Within LAK ΔSCF on r2SCAN geometries, a random atom in amorphous Ga-Zn oxide (Ga:Zn = 1:1) (defect-free) (remark: not checked against measurements; a learned potential made the glass) is found to have a mean shift in O 1s core-electron binding energy (ΔCEBE) across the 5 sites whose first coordination shell is 3 Ga, measured from the O average in the defect-free film of 0.24 eV, a ΔEB(O 1s) averaged over the 12 sites with a first coordination shell of 1 Ga and 2 Zn, measured from the mean O value in the film without defects of -0.29 eV, a ΔEB(O 1s) averaged over the 12 sites with a first coordination shell of 1 Ga and 3 Zn, measured from the mean O value in the film without defects of 0.01 eV, a mean Zn 2p core-level binding-energy shift over 16 sites (relative to the Zn mean in the defect-free film) of 0.13 eV, a ΔBE(Zn 2p) relative to the Zn mean in the defect-free film (min of 16 sites) of -0.54 eV and a Zn 2p core-level binding energy shift relative to the Zn average in the defect-free film (maximum over 16 sites) of 1.05 eV.

A defect pair of antisite N on the O sublattice and antisite N on the O sublattice (N_O–N_O) in sinoite (N2OSi2) (lowest-energy configuration for each charge state) was studied in DFT (r2SCAN) (remark: not checked against measurements), where its relaxation volume ΔV_rel of the 0 charge state equals 10.8 Å3, its biaxial strain coefficient of the formation energy, (001) plane, tensile strain positive, charge state q = 0 equals -181 meV/% and its strain derivative of the defect formation energy under uniaxial tension along [100], charge state 0 equals -27 meV/%.

Within r2SCAN on r2SCAN+rVV10 geometries, an O atom (bonded to H and C, and to Al of the surface; donating an H bond to O) of intact adsorbed EtOH on hydroxylated α-Al2O3(0001) substrate with 5.1 × 10¹⁴ terminal and 5.1 × 10¹⁴ bridging OH groups per cm² (surface coverage 0.73 nm⁻²) (remark: a bond of the surface opens) is found to have a net Bader charge of the oxygen atom in the ground state of -1.31 e, a net Bader charge of the core-ionized oxygen atom, core-hole charge included of -0.81 e and a change in adsorbate Bader electron population from the ground state to the core-hole state (overestimates electron transfer) of 0.15.

Vacancy-assisted diffusion of substitutional Ge on B sites in cubic AsB (path: the lowest for long-range travel, charge -2) was studied in hybrid DFT (HSE06) (remark: not checked against measurements), where its lowest eigenvalue of the saddle-point elastic dipole tensor relative to the orientation-averaged ground state (positive for lattice expansion) equals -4.2 eV, its intermediate principal value of the saddle-point elastic dipole tensor relative to the orientation-averaged ground state (positive = expansive) equals 1.3 eV and its largest eigenvalue of ΔPij = Pij(saddle) − ⟨Pij(ground state)⟩ averaged over orientations (positive for lattice expansion) equals 9.4 eV.

Within DFT (r2SCAN), a Zn atom (bonded to 5 O; 3.99 Å from the defect) at an O vacancy (charge 0; the missing O was bonded to 1 Ga and 2 Zn; nearest metals Zn at 1.6 Å, Zn at 1.6 Å, Ga at 2.4 Å, Zn at 2.7 Å and Zn at 2.8 Å) in amorphous Ga-Zn-O with Ga:Zn = 1:5 (remark: such values missed their lab check; a learned potential made the glass) is found to have an electric quadrupole interaction constant C_Q(⁶⁷Zn) of -22.6 MHz and an electric field gradient asymmetry parameter of 0.73.

The ligand transfer F* + TiCl4 → Cl* + TiFCl3, which hands Cl to a top In atom (originally bonded to 6 F; already with 2 Cl in place of as many F) on InF3 (01-12) (cell area 1.17 nm²) was studied in RPBE//r2SCAN+rVV10 (remark: r2SCAN+rVV10 missed its lab check on barriers; a higher saddle may lie on the way; a lower path may exist; no saddle was found; the ligand ends on another atom), where its overall energy barrier, desorption included (largest energy rise from any state to any later state) equals 0.09 eV.

Within r2SCAN+rVV10, the reaction O-H* + ZnEt2 → O-ZnEt* + C2H6 (first ligand exchange) on AlN(10-10) slab whose top Al atoms each carry one OH and whose top N atoms each carry one H (simulation cell of area 0.93 nm²) is found to have a ΔZPE (adsorbed reactants → transition state) of -0.12 eV, a zero-point energy of the transition state relative to that of the isolated reactants of -0.11 eV, a ZPE correction to E_ads (before reaction) of 0.01 eV and a ΔE_ZPE of reaction, separated products minus separated reactants of 0.01 eV.

Within hybrid DFT (HSE06), a defect pair of an As dopant on a N site and a Ca dopant on a Ga site (As_N–Ca_Ga) in gallium nitride GaN (lowest-energy configuration for each charge state) (remark: not checked against measurements) is found to have an algebraically smallest eigenvalue of Pij, the elastic dipole tensor, in the 0 charge state (positive if the crystal expands) of 20.8 eV, a second-largest principal component of the elastic dipole tensor for charge state 0 (positive if the defect expands the lattice) of 39.5 eV and a largest principal value of the elastic dipole tensor in charge state 0 (positive for lattice expansion) of 39.5 eV.

Within LAK on r2SCAN geometries, an O atom (bonded to 3 In and 1 Zn; 3.37 Å from the defect) at an O vacancy (charge +2; the missing O was bonded to 3 In and 1 Zn; nearest metals In at 2.2 Å, In at 2.4 Å, Zn at 2.7 Å, In at 2.7 Å and Zn at 2.9 Å) in amorphous indium gallium zinc oxide with an atomic ratio of In:Ga:Zn = 3:1:1 (remark: such values missed their lab check; a learned potential made the glass) is found to have a ¹⁷O quadrupolar coupling constant C_Q of 1.59 MHz.

The 36 Zn atoms in amorphous indium gallium zinc oxide with an atomic ratio of In:Ga:Zn = 5:1:6 (quenched, defect-free, sample ID 5) was studied in DFT (r2SCAN) (remark: such values missed their lab check; a learned potential made the glass), where its absolute zinc-67 quadrupolar coupling C_Q averaged over all zinc atoms equals 21.8 MHz, its average magnitude of C_Q(⁶⁷Zn) for the 3 Zn atoms bonded to 3 O equals 53.0 MHz, its average magnitude of C_Q(⁶⁷Zn) for the 22 Zn atoms bonded to 4 O equals 20.1 MHz and its average magnitude of C_Q(⁶⁷Zn) for the 11 Zn atoms bonded to 5 O equals 16.8 MHz.

Within r2SCAN+rVV10, a shorted thin-film capacitor of wurtzite-structured Al0.67Sc0.33N(0001) with Ti-terminated TiN(111) as top and bottom electrodes (8 cation planes thick, ordered alloy with zigzag chains of the rarer cation, rock-salt TiN strained to fit the film, abrupt single-domain model, with Hf in place of all the outermost cations at its top interface, polarized away from the top interface, planes counted from the interface that the polarization points away from) (remark: not checked against measurements; the electrode is strained by up to 5.6%) is found to have a mean net Bader charge on the cations of cation layer 1 of 1.57 e, a mean net Bader charge on the cations of cation layer 2 of 2.19 e, a mean net Bader charge on the cations of cation layer 3 of 2.22 e, a mean net Bader charge on the cations of cation layer 4 of 2.23 e, a mean net Bader charge on the cations of cation layer 5 of 2.23 e and a mean net Bader charge on the cations of cation layer 6 of 2.23 e.

Within RPBE ΔSCF on r2SCAN+rVV10 geometries, a C atom (bonded to 2 H, C and Al; one of 3 alike) of intact adsorbed AlEt3 on TiN(111) with a complete NH monolayer at the would-be N positions (surface coverage 1.08 nm⁻²) (remark: not checked against measurements; an idealized termination; the hole is probably overscreened in this small cell) is found to have a core-level C 1s binding-energy shift (relative to C bonded to 2 H, C and Al in gaseous AlEt3, after adding the adsorbate-free surface's work function) of -3.16 eV.

An In atom (bonded to 6 O; 3.48 Å from the defect) at interstitial H (charge +1; as a hydroxyl; nearest metals Ga at 2.4 Å, Ga at 2.5 Å, Ga at 2.7 Å, Ga at 2.7 Å and In at 3.5 Å) in amorphous In-Ga-O with In:Ga = 1:5 was studied in DFT (r2SCAN) (remark: not checked against measurements; a learned potential made the glass; includes a lasting rearrangement of the glass; without the cell's charged background, about 0.2 eV higher per unit of positive charge; with the core hole its sign may differ), where its initial-state ΔBE(In 1s) vs. the In mean in the defect-free film equals -0.06 eV and its initial-state ΔBE(In 1s) vs. the same atom without the defect equals 0.04 eV.

CH3CH(CH3)OH adsorbed on Rh(111) precovered with 1.9 (MeCp) per nm² (1.57 nm² cell) was studied in rev-vdW-DF2, where its maximum C-C bond length within the adsorbate equals 1.52 angstrom and its r(C–O) within the adsorbate equals 1.46 angstrom.

The reaction OH* + HCOOH → O2CH* + H2O (surface group's replacement) on hydroxylated m-HfO2(-111) (2.3 terminal OH nm⁻², 2.3 bridging OH nm⁻²) (simulation cell of area 1.31 nm²) was studied in r2SCAN+rVV10, where its length of the new hafnium–oxygen bond in the reaction product equals 2.22 angstrom.

Within DFT (r2SCAN), an In atom (bonded to 6 O; 3.97 Å from the defect) at an O vacancy holding one H (charge +1; as H on metal; the missing O was bonded to 2 In, 1 Ga and 1 Zn; nearest metals In at 2.0 Å, In at 2.1 Å, Ga at 2.7 Å, Zn at 2.9 Å and Zn at 3.0 Å) in amorphous indium gallium zinc oxide with an atomic ratio of In:Ga:Zn = 3:2:1 (remark: such values missed their lab check, which had only other elements; a learned potential made the glass) is found to have a ¹¹⁵In quadrupolar coupling constant C_Q of -182 MHz and an electric field gradient asymmetry parameter of 0.28.